First-principles data

TiRuBr<sub>6</sub> in P-31m, no. 162, -0.5% isotropic strain within the (0001) plane; r2SCAN+rVV10; volume: 26.9 Å³/atom
MoPt<sub>3</sub>Co<sub>2</sub> in P-6m2, no. 187; PBEsol; density of states within about 0.2 eV of the Fermi level: 1.112 states/eV per atom; spin polarisation near the Fermi level: -30.60 %; largest spin moment on one atom: 1.865 μB
ZrGeO<sub>4</sub> in P2<sub>1</sub>/c, no. 14; PBEsol; hole mass (harmonic mean over directions): 1.896 m_e
AgAlSiS4 in I-4; PET-OMAD-S (machine-learned potential) (remark: without LO-TO splitting); top optical phonon: 513 cm-1
LaIrPdSb<sub>2</sub> in P4/nmm, no. 129, -4.5% axial strain along [001] at fixed cross-section; r²SCAN; density of states within about 0.2 eV of the Fermi level: 0.390 states/eV per atom; energy relative to the unstrained cell: 26.94 meV/atom; uniaxial stress, positive in tension: -8.603 GPa
LiSc<sub>2</sub>NbO<sub>6</sub> in R3, no. 146; TASK (remark: doubtful); hole mass (harmonic mean over directions): 5.684 m_e
InGa3BAs5 in R3m, at 6 GPa; r²SCAN; change in volume: -6.737 %
V2Ir3Zn in P4/mmm; rSCAN; density of states within about 0.2 eV of the Fermi level: 0.866 states/eV per atom